First-principles data

According to HSE06, a C-on-O substitution (C_O) in monoclinic HfO₂ (space group #14) (O site surrounded by 3 Hf atoms averaging 2.08 Å away, m_tot(q = +4) = 0 μB, m_tot(q = +3) = 1 μB, q = +4 not in its ground-state configuration) (remark: it has rearranged away from the named sites; such values missed their lab check) has a Franck–Condon energy EFC in final charge state +4, from the ground-state geometry of initial charge state +3 of 1.36 eV, a dimensionless Huang–Rhys coupling constant S for the defect relaxing in charge state +4 from its charge +3 geometry of 37, an effective phonon energy at charge +4, +4/+3 configuration coordinate of 32 meV, a Franck–Condon energy EFC in final charge state +3, from the ground-state geometry of initial charge state +4 of 1.35 eV, a dimensionless Huang–Rhys coupling constant S for the defect relaxing in charge state +3 from its charge +4 geometry of 37 and an effective phonon energy at charge +3, +4/+3 configuration coordinate of 32 meV.

According to HSE06, Fe on Al's site in α-Al2O3 (space group R-3c) (net spin 4 μB at charge -1 and 3 μB at charge -2) (remark: such values missed their lab check) has a Franck–Condon energy EFC in final charge state -1, from the ground-state geometry of initial charge state -2 of 1.17 eV, a dimensionless Huang–Rhys coupling constant S for the defect relaxing in charge state -1 from its charge -2 geometry of 18, an effective phonon energy at charge -1, -1/-2 configuration coordinate of 56 meV, a Franck–Condon energy EFC in final charge state -2, from the ground-state geometry of initial charge state -1 of 1.15 eV, a dimensionless Huang–Rhys coupling constant S for the defect relaxing in charge state -2 from its charge -1 geometry of 18 and an effective phonon energy at charge -2, -1/-2 configuration coordinate of 53 meV.

According to HISS, the H-O pair (Hᵢ–Oᵢ) in α-quartz SiO₂ (spin-polarized, total moment 0 μB at charge state +1 and 1 μB at charge state 0, not the lowest-energy structure but a metastable one at charge state 0) (remark: a lower electronic state was found; such values missed their lab check) has a Franck–Condon energy EFC in final charge state +1, from the ground-state geometry of initial charge state 0 of 3.85 eV and a Franck–Condon energy EFC in final charge state 0, from the ground-state geometry of initial charge state +1 of 5.76 eV.

According to r2SCAN, a Cr-on-Ga substitution (Cr_Ga) in InGaZnO₄ (indium gallium zinc oxide) (space group #10) (ordered-cation model, N↑ − N↓ equivalent to 1 μB at q = +2 and 2 μB at q = +1) (remark: from an extrapolated curve; such values missed their lab check) has a Franck–Condon energy EFC in final charge state +2, from the ground-state geometry of initial charge state +1 of 0.84 eV and a dimensionless Huang–Rhys coupling constant S for the defect relaxing in charge state +2 from its charge +1 geometry of 22.

At the HSE06 level, a Tc-on-Si substitution (Tc_Si) in 4H-SiC (space group #186) (hexagonal Si site, spin moment 1 μB in charge state 0 and 0 μB in charge state -1) (remark: such values missed their lab check) shows a Franck–Condon energy EFC in final charge state 0, from the ground-state geometry of initial charge state -1 of 0.24 eV, a dimensionless Huang–Rhys coupling constant S for the defect relaxing in charge state 0 from its charge -1 geometry of 3.4, an effective phonon energy at charge 0, 0/-1 configuration coordinate of 57 meV, a Franck–Condon energy EFC in final charge state -1, from the ground-state geometry of initial charge state 0 of 0.23 eV, a dimensionless Huang–Rhys coupling constant S for the defect relaxing in charge state -1 from its charge 0 geometry of 3.3 and an effective phonon energy at charge -1, 0/-1 configuration coordinate of 56 meV.

According to r2SCAN, a S-on-O substitution (S_O) in baddeleyite (ZrO₂) (O site surrounded by 3 Zr atoms averaging 2.09 Å away, m_tot(q = +6) = 0 μB, m_tot(q = +5) = 1 μB, q = +6 not in its ground-state configuration) (remark: it has rearranged away from the named sites; one charge is never the lowest (negative U); an unsure charge correction; from an extrapolated curve; such values missed their lab check) has a Franck–Condon energy EFC in final charge state +6, from the ground-state geometry of initial charge state +5 of 2.39 eV.

According to HSE06, a monovacancy (V_Si) in Si (net magnetization 0 μB (q = 0), 1 μB (q = -1)) (remark: the spin is unsure; such values missed their lab check) has a Franck–Condon energy EFC in final charge state 0, from the ground-state geometry of initial charge state -1 of 0.18 eV, a dimensionless Huang–Rhys coupling constant S for the defect relaxing in charge state 0 from its charge -1 geometry of 13, an effective phonon energy at charge 0, 0/-1 configuration coordinate of 14 meV, a Franck–Condon energy EFC in final charge state -1, from the ground-state geometry of initial charge state 0 of 0.22 eV, a dimensionless Huang–Rhys coupling constant S for the defect relaxing in charge state -1 from its charge 0 geometry of 14 and an effective phonon energy at charge -1, 0/-1 configuration coordinate of 15 meV.

According to HSE06, the Sc-vacancy pair (Sc_Ga–V_N) in GaN (gallium nitride) (spin-polarized, total moment 0 μB at charge state +3 and 1 μB at charge state +2, not the lowest-energy structure but a metastable one at charge state +3) (remark: the pair isn't bound at some charges; such values missed their lab check) has a Franck–Condon energy EFC in final charge state +3, from the ground-state geometry of initial charge state +2 of 0.67 eV, a dimensionless Huang–Rhys coupling constant S for the defect relaxing in charge state +3 from its charge +2 geometry of 28, an effective phonon energy at charge +3, +3/+2 configuration coordinate of 20 meV, a Franck–Condon energy EFC in final charge state +2, from the ground-state geometry of initial charge state +3 of 0.76 eV, a dimensionless Huang–Rhys coupling constant S for the defect relaxing in charge state +2 from its charge +3 geometry of 30 and an effective phonon energy at charge +2, +3/+2 configuration coordinate of 22 meV.

According to r2SCAN, an As-on-O substitution (As_O) in β-Ga₂O₃ (O site surrounded by 3 Ga atoms averaging 1.91 Å away, m_tot(q = +1) = 0 μB, m_tot(q = 0) = 1 μB, q = +1 not in its ground-state configuration) (remark: a lower electronic state was found; one charge is never the lowest (negative U); from an extrapolated curve; such values missed their lab check) has a Franck–Condon energy EFC in final charge state 0, from the ground-state geometry of initial charge state +1 of 1.96 eV.

At the HSE06 level, interstitial Si (Siᵢ) in beta-Si₃N₄ (net magnetization 0 μB (q = 0), 1 μB (q = -1)) (remark: the spin is unsure; a lower electronic state was found; such values missed their lab check) shows a Franck–Condon energy EFC in final charge state 0, from the ground-state geometry of initial charge state -1 of 1.26 eV and a Franck–Condon energy EFC in final charge state -1, from the ground-state geometry of initial charge state 0 of 1.48 eV.

At the DD-r2SCAN level, a Ga-on-P substitution (Ga_P) in InP (indium phosphide) (net magnetization 2 μB (q = +2), 3 μB (q = +1)) (remark: one charge is never the lowest (negative U); the same atoms are lower as another defect; the spin is unsure; from an extrapolated curve; such values missed their lab check) shows a Franck–Condon energy EFC in final charge state +2, from the ground-state geometry of initial charge state +1 of 0.21 eV and a dimensionless Huang–Rhys coupling constant S for the defect relaxing in charge state +2 from its charge +1 geometry of 23.

According to r2SCAN, the Be-vacancy pair (Be_Al–V_Al) in AlN (aluminum nitride) (net magnetization 0 μB (q = 0), 1 μB (q = -1)) (remark: the spin is unsure; may be a broken-symmetry spin state; such values missed their lab check) has a Franck–Condon energy EFC in final charge state 0, from the ground-state geometry of initial charge state -1 of 0.46 eV, a dimensionless Huang–Rhys coupling constant S for the defect relaxing in charge state 0 from its charge -1 geometry of 7.0, an effective phonon energy at charge 0, 0/-1 configuration coordinate of 50 meV, a Franck–Condon energy EFC in final charge state -1, from the ground-state geometry of initial charge state 0 of 0.45 eV, a dimensionless Huang–Rhys coupling constant S for the defect relaxing in charge state -1 from its charge 0 geometry of 6.9 and an effective phonon energy at charge -1, 0/-1 configuration coordinate of 50 meV.

At the r2SCAN+rVV10 with HSE06 band edges level, P at an interstitial site (Pᵢ) in rhombohedral InSe (remark: a lower state may be missing; unreliable, as a larger cell changes the relaxation energy greatly) shows a relaxation energy for hole capture in charge state -1 of 0.23 eV and a mean energy of the phonons coupled to hole capture by a centre of charge -1 of 14 meV.

According to HISS, Zn at an interstitial site (Znᵢ) in zinc-blende SiGe (ordered compound, not a random alloy, M_tot(q = +1) = 1 μB, M_tot(q = 0) = 0 μB) (remark: such values missed their lab check) has a Franck–Condon energy EFC in final charge state +1, from the ground-state geometry of initial charge state 0 of 0.02 eV, a dimensionless Huang–Rhys coupling constant S for the defect relaxing in charge state +1 from its charge 0 geometry of 0.60, an effective phonon energy at charge +1, +1/0 configuration coordinate of 28 meV, a Franck–Condon energy EFC in final charge state 0, from the ground-state geometry of initial charge state +1 of 0.02 eV, a dimensionless Huang–Rhys coupling constant S for the defect relaxing in charge state 0 from its charge +1 geometry of 0.58 and an effective phonon energy at charge 0, +1/0 configuration coordinate of 27 meV.

At the DD-RSH-CAM level, a Hf-on-Ga substitution (Hf_Ga) in GaSb (gallium antimonide) (remark: an unsure finite-size correction; a charge may not be stable; unreliable, as a larger cell changes the relaxation energy greatly; this method missed its lab check on levels) shows a relaxation energy for hole capture in charge state 0 of 0.03 eV.